Mo5Si3 in P63/mcm / r2SCAN / λep 0.64 / proportion of the total e-ph coupling strength λ carried by the three lowest-lying branches 12 % / SC transition temperature (Tc) 4.3 K / superconducting critical temperature Tc (anisotropic calculation) 4.2 K / superconducting transition temperature from the McMillan formula 4.6 K / Tc (Allen-Dynes) 4.8 K
Zr5AlSn3 in P63/mcm / r2SCAN / λep 0.48 / proportion of the total e-ph coupling strength λ carried by the three lowest-lying branches 13 % / SC transition temperature (Tc) 0.82 K / superconducting critical temperature Tc (anisotropic calculation) 0.91 K / superconducting transition temperature from the McMillan formula 0.94 K / Tc (Allen-Dynes) 0.96 K
Ca5YZn6 in Cmmm / r2SCAN / λep 0.45 / proportion of the total e-ph coupling strength λ carried by the three lowest-lying branches 20 % / SC transition temperature (Tc) 0.44 K / superconducting critical temperature Tc (anisotropic calculation) 0.49 K / superconducting transition temperature from the McMillan formula 0.51 K / Tc (Allen-Dynes) 0.52 K
Ni / PBEsol / electron-phonon coupling strength in the minority spin channel 0.31 / minority-spin transport electron-phonon coupling constant 0.34
A15 V3Ir in Pm-3n / r2SCAN / λep 0.23 / proportion of the total e-ph coupling strength λ carried by the three lowest-lying branches 10 % / SC transition temperature (Tc) 0.00 K / superconducting critical temperature Tc (anisotropic calculation) 0.00 K / electronic specific heat coefficient γ including electron-phonon enhancement 4.8 mJ/(K² mol of formula units) / DOS at EF summed over both spin channels 0.42 per eV per atom; vs experimental value: superconducting temperature = 1.39 K (A15)
τ-Zr2Ni21B6 / r2SCAN / λep 0.25 / proportion of the total e-ph coupling strength λ carried by the three lowest-lying branches 6 % / SC transition temperature (Tc) 0.00 K / superconducting critical temperature Tc (anisotropic calculation) 0.00 K / electronic specific heat coefficient γ including electron-phonon enhancement 60 mJ/(K² mol of formula units) / DOS at EF summed over both spin channels 0.70 per eV per atom
TaW in Imma / PBEsol + spin-orbit coupling / λep 0.31 / proportion of the total e-ph coupling strength λ carried by the three lowest-lying branches 32 % / SC transition temperature (Tc) 0.00 K / superconducting critical temperature Tc (anisotropic calculation) 0.00 K / electronic specific heat coefficient γ including electron-phonon enhancement 4.2 mJ/(K² mol of formula units) / DOS at EF summed over both spin channels 0.68 per eV per atom
Ta2V3Si in P63/mmc / r2SCAN / λep 0.85 / proportion of the total e-ph coupling strength λ carried by the three lowest-lying branches 19 % / SC transition temperature (Tc) 9.1 K / superconducting critical temperature Tc (anisotropic calculation) 9.4 K / superconducting transition temperature from the McMillan formula 9.6 K / Tc (Allen-Dynes) 10 K
Ir / r2SCAN / λep 0.43 / SC transition temperature (Tc) 0.58 K / superconducting critical temperature Tc (anisotropic calculation) 0.64 K / superconducting transition temperature from the McMillan formula 0.63 K / Tc (Allen-Dynes) 0.64 K / ΔSC 0.088 meV; vs experimental value: electron–phonon coupling constant = 0.34 (by McMillan's formula, from Tc and Debye temperature with mu* = 0.13), superconducting temperature = 0.1125 K (A1)
Ca3Ga5 in Cmcm / r2SCAN / λep 0.25 / proportion of the total e-ph coupling strength λ carried by the three lowest-lying branches 9 % / SC transition temperature (Tc) 0.00 K / superconducting critical temperature Tc (anisotropic calculation) 0.00 K / electronic specific heat coefficient γ including electron-phonon enhancement 5.8 mJ/(K² mol of formula units) / DOS at EF summed over both spin channels 0.25 per eV per atom
Zr2Cd in I4/mmm / r2SCAN / λep 0.66 / proportion of the total e-ph coupling strength λ carried by the three lowest-lying branches 37 % / SC transition temperature (Tc) 3.1 K / superconducting critical temperature Tc (anisotropic calculation) 3.8 K / superconducting transition temperature from the McMillan formula 3.4 K / Tc (Allen-Dynes) 3.5 K
TaW3 in Immm / r2SCAN / λep 0.16 / proportion of the total e-ph coupling strength λ carried by the three lowest-lying branches 29 % / SC transition temperature (Tc) 0.00 K / superconducting critical temperature Tc (anisotropic calculation) 0.00 K / electronic specific heat coefficient γ including electron-phonon enhancement 3.6 mJ/(K² mol of formula units) / DOS at EF summed over both spin channels 0.33 per eV per atom
famatinite Cu3SbS4 in I-42m / PBEsol + spin-orbit coupling / λep 0.25 / proportion of the total e-ph coupling strength λ carried by the three lowest-lying branches 18 % / SC transition temperature (Tc) 0.00 K / superconducting critical temperature Tc (anisotropic calculation) 0.00 K / electronic specific heat coefficient γ including electron-phonon enhancement 5.8 mJ/(K² mol of formula units) / DOS at EF summed over both spin channels 0.24 per eV per atom
Zr5Al2C3 in R-3m / r2SCAN / λep 0.35 / proportion of the total e-ph coupling strength λ carried by the three lowest-lying branches 48 % / SC transition temperature (Tc) 0.00 K / superconducting critical temperature Tc (anisotropic calculation) 0.65 K / electronic specific heat coefficient γ including electron-phonon enhancement 8.5 mJ/(K² mol of formula units) / DOS at EF summed over both spin channels 0.27 per eV per atom
BaNiZn2 in Cmcm / r2SCAN / λep 0.46 / proportion of the total e-ph coupling strength λ carried by the three lowest-lying branches 21 % / SC transition temperature (Tc) 0.53 K / superconducting critical temperature Tc (anisotropic calculation) 0.63 K / superconducting transition temperature from the McMillan formula 0.61 K / Tc (Allen-Dynes) 0.62 K
epsilon-Cu3Sn in Pmmn / PBEsol + spin-orbit coupling / λep 0.27 / proportion of the total e-ph coupling strength λ carried by the three lowest-lying branches 28 % / SC transition temperature (Tc) 0.00 K / superconducting critical temperature Tc (anisotropic calculation) 0.00 K / electronic specific heat coefficient γ including electron-phonon enhancement 3.1 mJ/(K² mol of formula units) / DOS at EF summed over both spin channels 0.26 per eV per atom; vs experimental value: Cu3Sn (phase not stated): superconducting temperature = 1.31 K